DFT results

substrate-free ZrO₂ film with a thickness of 6 cation layers, cut parallel to the (001) plane of the polar Pca21 crystal, polar axis c, 1×2 cell, with 2 × (OH⁻ added on the positive face and H⁺ added on the negative face), doped with 1 N for O and 1 F for O per 53 Å² cell, dopants in the outermost cation layer at the polarization's positive face / one-shot HSE06 on r2SCAN+rVV10 orbitals and geometries (remark: not checked against measurements; includes a lasting rearrangement of the host; sensitive to the arrangement of H; the k-mesh can miss a band edge) / ionization potential (IP) on the positive-polarization side 7.07 eV / IP (P⁻ surface) 6.66 eV / electron affinity of the positive polar surface 1.83 eV / EA (negative polar face) 1.42 eV / theoretical energy gap (counting any surface states) 5.24 eV
a free-standing (101) film of 8 cation layers cut from polar orthorhombic (Pca21) Hf0.5Zr0.5O2, polar axis c, Hf and Zr in alternate planes, at -3% biaxial strain, bare / r2SCAN+rVV10 (remark: not checked against measurements; it may have no barrier to the lower form; only metastable; the k-mesh can miss a band edge) / ionization potential (IP) on the positive-polarization side 4.34 eV / IP (P⁻ surface) 6.84 eV / electron affinity of the positive polar surface 1.72 eV / EA (negative polar face) 4.22 eV / theoretical energy gap (counting any surface states) 2.62 eV